Simulation summary

When wurtzite Al0.67Sc0.33N with Ga on 8.33% of the cation sites ((0001) film at -1% biaxial strain, one quasi-random Al28Sc16Ga4N48 cell, single domain) is calculated with LDA (remark: not checked against measurements), the C11 is 314 GPa, the C12 is 164 GPa, the C13 is 142 GPa, the C33 is 220 GPa and the C44 is 90 GPa.
When polar orthorhombic (Pca21) Hf0.5Zr0.5O2 (film orientation (101), biaxial strain +3%, alloy model: one Hf16Zr16O64 SQS, domain state: single, tensor axes: 1 = long axis, 3 = P direction from the fluorite reference) is calculated with r²SCAN (remark: not checked against measurements), the C11 is 104 GPa, the C22 is 318 GPa, the C33 is 338 GPa, the C23 is 62 GPa, the C13 is -10 GPa and the C12 is -27 GPa.
We ran PBEsol on Zn-Ti co-doped wurtzite AlN with 16.7% Zn and 16.7% Ti on the cation sites (film orientation (0001), +2% biaxial strain, single quasi-random Al32Zn8Ti8N48 supercell, mono-domain) (remark: not checked against measurements) and found that its C11 is 297 GPa, its C12 is 121 GPa, its C13 is 116 GPa, its C33 is 216 GPa and its C44 is 96 GPa.
When Ga-La co-doped wurtzite AlN with 12.5% Ga and 12.5% La on the cation sites (stress-free, Al36Ga6La6N48 SQS supercell, one configuration, monodomain) is calculated with PBEsol (remark: not checked against measurements), the C11 is 281 GPa, the C12 is 125 GPa, the C13 is 105 GPa, the C33 is 286 GPa and the C44 is 76 GPa.
We ran r²SCAN on polar orthorhombic (space group No. 29) Hf0.5Zr0.5O2 co-substituted with La (3.12% of cation sites) and Y (3.12% of cation sites) plus compensating O-site vacancies (1.56% of O sites) (σ = 0, Hf15Zr15LaYO63 SQS (one configuration), monodomain, direction 1 = longest axis, direction 3 = +P defined from the fluorite structure) (remark: not checked against measurements) and found that its C11 is 353 GPa, its C22 is 371 GPa, its C33 is 373 GPa, its C23 is 121 GPa, its C13 is 105 GPa and its C12 is 135 GPa.
We ran r²SCAN+rVV10 on wurtzite GaN alloyed with Gd at 50% of the cation sites (stress-free, Ga24Gd24N48 SQS supercell, one configuration, monodomain) (remark: not checked against measurements) and found that its C11 is 163 GPa, its C12 is 112 GPa, its C13 is 114 GPa, its C33 is 171 GPa and its C44 is 55 GPa.
We ran PBEsol on Mg-W co-doped wurtzite GaN with 25% Mg and 8.33% W on the cation sites (stress-free, Ga32Mg12W4N48 SQS supercell, one configuration, monodomain) (remark: not checked against measurements) and found that its C11 is 257 GPa, its C12 is 108 GPa, its C13 is 89 GPa, its C33 is 257 GPa and its C44 is 69 GPa.
When vacancy-compensated Be-doped wurtzite Al0.67Sc0.33N (Be on 12.5% of cation sites, vacancies on 4.17% of N sites) (stress-free, Al26Sc16Be6N46 SQS supercell, one configuration, monodomain) is calculated with PBEsol (remark: not checked against measurements), the C11 is 256 GPa, the C12 is 138 GPa, the C13 is 119 GPa, the C33 is 155 GPa and the C44 is 92 GPa.
When wurtzite ZnO alloyed with Ca at 8.33% of the cation sites (stress-free, Zn44Ca4O48 SQS supercell, one configuration, monodomain) is calculated with PBEsol (remark: not checked against measurements), the C11 is 191 GPa, the C12 is 119 GPa, the C13 is 107 GPa, the C33 is 184 GPa and the C44 is 35 GPa.
We ran LDA on Mg-Zr co-doped wurtzite AlN with 12.5% Mg and 12.5% Zr on the cation sites (stress-free, Al36Mg6Zr6N48 SQS supercell, one configuration, monodomain) (remark: not checked against measurements) and found that its C11 is 323 GPa, its C12 is 149 GPa, its C13 is 126 GPa, its C33 is 232 GPa and its C44 is 101 GPa.
When polar o-ZrO2 with 6.25% of the cations replaced by Pb and 3.12% of the O sites left vacant as compensation (σ = 0, Zr30Pb2O62 SQS (one configuration), monodomain, direction 1 = longest axis, direction 3 = +P defined from the fluorite structure) is calculated with LDA (remark: not checked against measurements), the C11 is 357 GPa, the C22 is 330 GPa, the C33 is 323 GPa, the C23 is 111 GPa, the C13 is 108 GPa and the C12 is 137 GPa.
When wurtzite Al0.75Sc0.25N with Mg on 8.33% of the cation sites and Ti on 8.33% of the cation sites (stress-free, one quasi-random Al28Sc12Ti4Mg4N48 cell, single domain) is calculated with r²SCAN+rVV10 (remark: not checked against measurements), the C11 is 304 GPa, the C12 is 148 GPa, the C13 is 132 GPa, the C33 is 199 GPa and the C44 is 101 GPa.
We ran r²SCAN on wurtzite AlN with Li on 12.5% of the cation sites and P on 12.5% of the cation sites (stress-free, one quasi-random Al36Li6P6N48 cell, single domain) (remark: not checked against measurements) and found that its C11 is 325 GPa, its C12 is 110 GPa, its C13 is 97 GPa, its C33 is 270 GPa and its C44 is 101 GPa.
We ran LDA on wurtzite ZnO alloyed with Mg at 33.3% of the cation sites (stress-free, Zn32Mg16O48 SQS supercell, one configuration, monodomain) (remark: not checked against measurements) and found that its C11 is 214 GPa, its C12 is 128 GPa, its C13 is 115 GPa, its C33 is 206 GPa and its C44 is 42 GPa.
We ran r²SCAN+rVV10 on polar orthorhombic (Pca21) HfO2 with Yb on 12.5% of the cation sites and compensating vacancies on 3.12% of the O sites (stress-free, one quasi-random Hf28Yb4O62 cell, single domain, axis 1 the long one and 3 along the polarization as counted from fluorite) (remark: not checked against measurements) and found that its C11 is 356 GPa, its C22 is 393 GPa, its C33 is 397 GPa, its C23 is 135 GPa, its C13 is 118 GPa and its C12 is 152 GPa.
When Be-Zr co-doped wurtzite AlN with 4.17% Be and 4.17% Zr on the cation sites (stress-free, Al44Be2Zr2N48 SQS supercell, one configuration, monodomain) is calculated with PBEsol (remark: not checked against measurements), the C11 is 358 GPa, the C12 is 136 GPa, the C13 is 113 GPa, the C33 is 324 GPa and the C44 is 106 GPa.